Calculated properties

formula  symmetry  theory  average distance between K and its 5 nearest neighbours [Å]
K₃RbCl₄F₄  Amm2  r2SCAN meta-GGA  2.693